| crystal | space group | system | functional | remark | result |
|---|---|---|---|---|---|
| amorphous InGaZnO4 of low density (5.24 g/cm³) | - | Zn atom (bonded to 4 O; 2.16 Å from the defect) at an O vacancy (charge +2; the missing O was bonded to 2 In and 2 Zn; nearest metals In at 2.0 Å, Zn at 2.2 Å, Zn at 2.3 Å, Ga at 3.4 Å and Ga at 3.8 Å) | r²SCAN | such values missed their lab check; a learned potential made the glass; includes a lasting rearrangement of the glass | nuclear quadrupole coupling constant C_Q of ⁶⁷Zn 38.6 MHz; EFG asymmetry parameter η 0.67 |
| nitrided 4H-SiC(11-20)/SiO2 stack | - | N atom (bonded to 3 Si at 1.69 to 1.85 Å; 1.7 Å from the defect's centre; 0.8 Å into the 4H-SiC from the interface) at a Si dangling bond (backed by two C and one N) (charge +1; 0.9 Å into the 4H-SiC from the interface) in a stack | HSE | one small model of the interface | N IAO charge (ground state) -1.04 e |
| gas-phase dissociative ionization e⁻ + GaH3(py) → GaH2(py) + H⁺ + 2 e⁻ | - | py: pyridine | r2SCAN-D4//ωB97X-D3(BJ) | not checked against measurements | thermochemical threshold at 0 K 16.82 eV |
| free-standing (101) slab of tetragonal (P42/nmc) HfO2 with 6 cation layers | - | indices based on a 3.6 × 3.6 × 5.2 Å unit cell, no adsorbates, 2 Nd_Hf + 1 V_O per 45 Å² cell, dopants at the slab center | r2SCAN on r2SCAN+rVV10 geometries | not checked against measurements; includes the doped film's leaving its phase | solution energy (taking up hexagonal Nd2O3 and giving off monoclinic HfO2) -0.725 eV per Nd; magnitude of the doping-induced change in the vacuum-level step 0.46 eV |
| gaseous AlF2Cl⁺ | - | doublet, cation of: chlorodifluoroaluminium | ωB97X-D3(BJ) | - | zero-point vibrational energy (ZPVE) 0.168 eV |
| reaction SiH3Br(g) → SiH3(g) + Br(g) | - | - | PBE0-D3(BJ)//ωB97X-D3(BJ) | not checked against measurements | ΔE_diss(0 K) 3.85 eV |
| gas-phase dissociative electron attachment e⁻ + HfF4(PMe3) → HfF3(PMe3) + F⁻ | - | - | PBE0-D3(BJ)//ωB97X-D3(BJ) | not checked against measurements | thermochemical threshold at 0 K 3.56 eV |
| bare Cu(111) versus hydroxylated monoclinic ZrO2(-111), with 4.5 bridging OH per nm² | - | initial uptake of tetrakis(dimethylamido)zirconium after the inhibitor (dimethylamino)trimethylsilane (100 Pa; a layer with a one-molecule gap in each cell wherever it stays), partial pressure of the precursor: 10 Pa | transition-state theory on rev-vdW-DF2//r2SCAN+rVV10 (no better than guessing on published processes) | this method missed its lab check on sticking probabilities; first steps on ideal surfaces, not a film's selectivity; this approach missed its lab check on selectivity | orders of magnitude by which uptake on Cu(111) is faster than on ZrO2 at 150 °C 8.5 |
| gas-phase reaction TiCl4(py) → TiCl4 + pyridine | - | py: pyridine | a collision-limit estimate on ωB97M(2)//PBE0-D3(BJ) | not checked against measurements | log10 k∞ (s⁻¹), upper bound, 200 °C 10.7; log10 k∞ (s⁻¹), upper bound, 300 °C 12.0; log10 k∞ (s⁻¹), upper bound, 400 °C 12.9 |
| Ti5Si3 | P63/mcm | Ti vacancy | RPBE | the same calculation in r2SCAN missed its lab check on diffusion in compounds | Em in the basal plane 2.89 eV; basal-plane diffusion activation energy Q, E_f + Em, stoichiometric composition at 300 °C 5.40 eV; c-axis migration barrier 1.50 eV; activation enthalpy for diffusion parallel to c, ΔHf + ΔHm, at stoichiometry and 300 °C 4.01 eV |
| amorphous sp² network of BN | - | one Xe atom, saddle-point configuration in one cell's bottleneck window, ringed by 8 B and 8 N, centered 2.3 Å from the nearest glass atom before guest insertion, minimum Xe–B separation 2.69 Å | r2SCAN+rVV10 | the glass is a bond-switching model | atoms-in-molecules (AIM) charge on xenon 0.04 e; largest shift in position of a host atom 0.48 Å; glass strain energy 1.44 eV |
| TiN (100), bare | - | tricarbonyl(2,3-dimethylbutadiene)ruthenium adsorbed on a full inhibitor layer of butanethiol (bound by BuSH → C4H9S* + ½ H2; 5.6 per nm²), less one molecule per cell,, 1.78 nm² supercell, gas pressure 10 Pa | transition-state theory on optB88-vdW//r2SCAN+rVV10 | not checked against measurements; its electronic state is in doubt; the reference layer relaxed to a lower form; with estimated vibrations | log10 θeq of the intact molecule at 250 °C, neglecting reactions -9.2 |
| [Sn(C3H2O4)(OH)2(H2O)2]⁰(aq) | - | octahedral, singlet, ligand bound by 2 carboxyl O; ligand, in any protonation state: malonate | B3LYP-D4/C-PCM with no outer waters | - | highest harmonic vibrational frequency 3793 1/cm |
| gaseous SiHF2 | - | name: difluorosilyl radical | PBE0-D3(BJ)//ωB97X-D3(BJ) | this method's mean absolute error is over its lab check's limit | AEA 1.61 eV |
| amorphous Al2O3 with 7.2 OH per nm² | - | (ethylcyclopentadienyl)(pyrrolyl)ruthenium adsorbed, 1.11 nm² cell | HSE06-D3(BJ)//r2SCAN+rVV10 | not checked against measurements; one patch of a glass that a learned potential made; the slab has a lower form | molecular adsorption energy, E(surface + molecule) − E(surface) − E(molecule) -2.07 eV |
| Si2N2O in non-crystalline form | - | reaction Si-O + NH3 → Si-NH2 + H-O of one molecule with one Si-O bond, a single 1.63 Å bond, picked for its low TS energy, between the attacked Si (bound to 3 O, 1 N) and the leaving O (bound to 2 Si, bond angle 120°) | r2SCAN+rVV10 | this method missed its lab check on reaction energies; a learned potential made the glass; the attacked bond doesn't fully break | reaction energy relative to the gas-phase molecule and the pristine glass (negative = exothermic) -0.35 eV |
| F_i defect in amorphous In-Ga-Zn oxide, cation ratio In:Ga:Zn = 5:1:3 | - | fluoride site in the -1 state, F–cation distances 2.00 Å (Zn), 2.24 Å (In), 2.57 Å (In), EF at the CB edge, vs. ½F2 | HISS | a learned potential made the glass; not checked against measurements; one site in one model | energy of formation for charge state -1 -3.15 eV |
| α-quartz SiO2 | P3221 | Ge on Si's site next to interstitial F, charge 0, spin 1/2, about C1 symmetry, nucleus: O with 1 Si at 1.67 Å and 1 Ge at 1.97 Å, with the most spin | PBEsol on HSE06 geometries | HSE06, which gave the structure, may spread the hole too far | isotropic hyperfine parameter a for ¹⁷O -28.8 MHz; oxygen-17 anisotropic hyperfine constant b, defined by A∥ = a + 2b -97.1 MHz; ¹⁷O CQ -8.14 MHz; Voronoi spin population of the atom 0.602 electrons |
| zinc-blende AlAs | - | tungsten on the aluminum site | r2SCAN with HSE06 band edges | spin-orbit coupling matters here, and is left out; less sure for a partly filled d or f shell; a charge may not be stable | acceptor ionization energy (-1/0) 2.06 eV; (-1/0) level's depth below the conduction band minimum 0.02 eV |
| gas-phase oxidative addition Mo(CH2CHCH2)Cp(CO) + SiH4 → MoH(CH2CHCH2)(SiH3)Cp(CO) | - | - | ωB97X-D3(BJ) | the bond is only partly broken in the product | Hirshfeld charge at the Mo center of the product 0.35 e |
| Mo(110), with half a layer of O in threefold hollows (2×1) | - | N atom (bonded to 2 N, and to 2 Mo of the surface) of intact adsorbed benzotriazole, coverage 0.89 per nm² | PBEsol ΔSCF on r2SCAN+rVV10 geometries | its lab check passed, but had no case like this | N 1s core-electron binding energy (CEBE) from EF on a scale anchored to one measured line 400.25 eV |
| wz-GaN:Li,Ti with 4.17% Li and 8.33% Ti as percentages of all cation sites | - | fully relaxed Ga42Ti4Li2N48 supercell, one special quasi-random structure | HSE | this method missed its lab check | theoretical bandgap (counting any defect levels) 3.0 eV |
| the reaction HCO* → CO* + H* on Mo/N-terminated β-Mo2N(001) | - | - | optB88-vdW//rev-vdW-DF2 | the same calculation in rev-vdW-DF2 missed its lab check | activation barrier relative to the adsorbed reactant 0.41 eV |
| gaseous VH4 | - | name: vanadium tetrahydride | ωB97X-D3(BJ) | - | zero-point vibrational energy (ZPVE) 0.599 eV; smallest harmonic wavenumber 25 1/cm; highest harmonic vibrational frequency 1905 1/cm |